α-stannous oxide (space group P4/nmm), palladium interstitial (Pdᵢ) by r2SCAN+rVV10 -> palladium Bader net charge at a total defect charge of 0 -0.64 e
α-PdCl₂, (110) surface, top Pd atom (originally bonded to 4 Cl) carrying 2 CO, 1.55 nm² cell by r2SCAN+rVV10 (remark: a state may be metastable) -> Bader charge of the Pd atom 0.78 e, net Bader charge of all ligands 0.18 e, Pd atom outward displacement 1.40 Å, shortest surface bond of the Pd atom 2.35 Å, remaining surface coordination of the Pd atom, ligands excluded 2